At the GGA-PBEsol level, Si substituting for Bi (site 2 of 3) in Bi3SbTe6 (P21/m) (1 in 12) shows a substitutional energy of 1.01 eV. At the SevenNet-0 (machine-learned potential) level, Mg substituting for In in InNi2U2 (P4/mbm) (1 in 6) (remark: doubtful: it relaxed to a cell whose proportions differ from the given one's by over 8%) shows a substitutional energy of 0.59 eV. At the PET-OMat-S (machine-learned potential) level, Al substituting for B in CuBO2 (I-42d) (1 in 10) shows a substitutional energy of -1.81 eV. At the r2SCAN+rVV10 level, N substituting for O (site 2 of 3) in Ag6Mo2O7F3Cl (P3m1) (1 in 14) (remark: doubtful: it includes the strain energy of another functional's geometry) shows a substitutional energy of 4.05 eV. At the GGA-PBEsol level, Cl substituting for Se (next to 3 Cu and 3 Hf) in Cu2HfSe3 (P-1) (1 in 12) shows a substitutional energy of 0.78 eV. At the DFT-LDA level, Ga substituting for Al in AlCu4Sc (F-43m) (1 in 4) (remark: doubtful: it includes the strain energy of another functional's geometry) shows a substitutional energy of 0.12 eV. According to r²SCAN, Ge substituting for Fe in Fe2Cs4O5 (C2/c) (1 in 8) (remark: not the ground state) has a substitutional energy of -0.58 eV. According to PET-MAD-S 1.6 (machine-learned potential), Cl substituting for Te (next to 6 Bi) in SnGeBi2Te5 (R3m) (1 in 20) (remark: doubtful: it includes the strain energy of another functional's geometry) has a substitutional energy of -0.55 eV.